[r2SCAN ΔSCF on r2SCAN+rVV10 geometries] MgO(100) (clean surface), F atom (bonded to Mo, and to Mg of the surface; one of 4 alike) of intact adsorbed MoF6, surface coverage 0.71 nm⁻² (remark: not checked against measurements; a bond of the surface opens): initial-state part of the F 1s shift (relative to F bonded to Mo in gaseous MoF6) = -2.10 eV
[r2SCAN+rVV10] Mo(110)-(2×1)-O surface (0.5 ML, threefold hollow sites), reaction Si2Cl6 → SiCl3* + SiCl3* (dissociative adsorption; SiCl3 = trichlorosilyl), surface cell area 1.12 nm²: zero-point correction to the adsorption energy before reaction = 0.01 eV
[PBEsol] Mn substituting for Ru at the Σ5 (210)[001] symmetric tilt grain boundary in CsCl-type RuAl, 0.84 solute atoms per nm² (remark: not checked against measurements): segregation energy from the same sort of site in bulk RuAl (negative if bound) (most stable site) = -0.65 eV
[RPBE//rev-vdW-DF2] AlI* → Al* + I* bond scission on Al/Rh-terminated RhAl (110) pre-covered with 8.9 O nm⁻², 1.01 nm² surface supercell (remark: this method puts whole depositions too far uphill; the surface itself rearranges; may include a further rebuilding of the surface): reaction energy (each species adsorbed separately) = 0.39 eV
[r2SCAN+rVV10//rev-vdW-DF2] reaction Co(iPr-amd)2(g) + 5 SiH2Cl2(g) → CoSi2(s) + 3 SiCl2(g) + 6 C2H2(g) + 4 HCN(g) + 12 H2(g) + 4 HCl(g), iPr-amd: N,N'-diisopropylacetamidinate (remark: this method missed its lab check, putting depositions too far uphill): electronic reaction energy = 34.18 eV, reaction free energy with each gas at 1 bar (200 °C) = 15.33 eV, reaction free energy with each gas at 1 bar (300 °C) = 12.07 eV, reaction free energy with each gas at 1 bar (400 °C) = 8.78 eV
[PBE0-D3(BJ)//ωB97X-D3(BJ)] HfCl3(hmds)(g) → HfCl3(g) + hmds(g), hmds: bis(trimethylsilyl)amido (remark: not checked against measurements): bond dissociation energy at 0 K = 4.94 eV
[HSE06] β-gallium oxide in C2/m, H_i–C_O center, on O bonded to 3 Ga at 1.91 Å on average, magnetization 0 μB per cell at charge +3 and 1 μB per cell at charge +2, not the lowest-energy form at charge +3 (remark: it has rearranged away from the named sites; one charge is never the lowest (negative U); such energies were too low in their lab check): vertical emission energy if radiative (electron capture at charge +3) = 0.69 eV, vertical photoionization energy (electron release from charge +2) = 3.91 eV
[ωB97X-D3(BJ)] an intermediate of the gas-phase reaction CoCp(CO) + Si(OH)3(Si(OH)3) → Co(Si(OH)3)2Cp(CO), triplet, with both the old and the new bonds; second reactant: a molecular model of an oxygen vacancy, which is an Si-Si bond; surface modeled: silica: entropy at 298 K and 1 bar relative to the separated reactants = -193.7 J/(mol K), Co-O distance (additional bond between the two reactants) = 2.41 Å, Co-O Mayer bond order (additional bond between the two reactants) = 0.19, total Hirshfeld charge on the first reactant's atoms = 0.01 e, net spin population on the first reactant's atoms = 1.91
[r2SCAN + defect scattering theory] Al3Ir in P63/mmc, defect formed when C substituted on the Al site rearranges, initial configuration on aluminum site 4f (remark: not checked against measurements; the lattice has imaginary phonons in one or more functionals; may not be converged with the cell's size; a host atom left its site as it relaxed; may depend on the cell's size; another form has nearly the same energy): residual resistivity in the dilute limit (averaged over directions) = 124 μΩ cm per at.%, residual resistivity in the dilute limit (along a) = 115 μΩ cm per at.%, residual resistivity in the dilute limit (along c) = 141 μΩ cm per at.%
[r2SCAN + T-matrix and Boltzmann transport] indium gallium zinc oxide in R3m, Na_Ga center, modeled as ordered, q = -2 defects at 1E20/cm³, no phonon scattering by electrons or holes (remark: this method missed its lab check on dopants that give free carriers; the defect's scattering is probably a little low; the real, disordered material conducts heat much less well): lattice thermal conductivity at 300 K (along c) = 15.2 W/(m K)
[HSE06] C on Si's site near the interface of nitrided SiO2 on the polar faces of 4H-SiC, 1.1 Å into the 4H-SiC from interface 2, the C face, (000-1), of 4H-SiC against nitrided SiO2, at a site bonded to 2 C + 2 N (remark: one site in one model; includes a wider rearrangement of the stack; its rebonding leaves an atom further out short of a bond; this method missed its lab check): effective correlation energy U (charge 0) = 0.61 eV
[LDA] magnesium-substituted bulk AlN in the graphite-like hexagonal phase (sheets held planar, 18.8% of cations substituted, compensated by removing 6.25% of the nitrogen), fully relaxed, single Al39Mg9N45 SQS (remark: not checked against measurements): lattice constant a = 3.337 Å, lattice constant c = 4.135 Å
[PBEsol on HSE06 geometries] cubic diamond (carbon), C_i–Si_C center, +1 charge state, S = 1/2, symmetry close to Cs: net spin on all the C atoms = 0.96 electrons, net spin on all the Si atoms = 0.04 electrons
[r2SCAN] NbAs in I41md, free-standing 2.95 nm thick (001) film, 20 atomic layers, unlike faces with the top one Nb-terminated, with 8.3 H atoms/nm² adsorbed in an ordered layer on the top face, 300 K, current along the less conductive in-plane <100> axis, by projection on atomic spheres (remark: magnetic here, unlike the bulk, perhaps spuriously; its moments are unsure; functionals differ widely on its moments; not relaxed again in its lowest spin state; another spin state competes): share of the ballistic conductance (on the adsorbed H) = 0.1 %, share of the ballistic conductance (layer 1 from the top, Nb) = 18.8 %, share of the ballistic conductance (layer 2 from the top, As) = 1.4 %, share of the ballistic conductance (layer 3 from the top, Nb) = 9.2 %, share of the ballistic conductance (layer 4 from the top, As) = 0.8 %, share of the ballistic conductance (layer 5 from the top, Nb) = 5.7 %
[DD-PBE0 on HSE06 geometries] argutite (germanium dioxide), Cr_Ge center, charge +1, spin 1/2, about D2h symmetry, nucleus: Ge with 6 O at 1.86 to 1.92 Å, 3.44 Å from the atom with the most spin, mean of 4 alike (remark: the isotropic part lacks core polarization): isotropic ⁷³Ge hyperfine coupling a = -2.15 MHz, axial ⁷³Ge hyperfine coupling b (A∥ = a + 2b) = -0.13 MHz
[optB88-vdW//rev-vdW-DF2] Al(N(CH3)2)3 adsorbed on Al/Ni-terminated NiAl(110) precovered with 2.4 acac per nm², 1.64 nm² cell, acac: acetylacetonate (remark: a rough estimate, and no saddle): energy to press the molecule through the layer, relative to the gas = 0.08 eV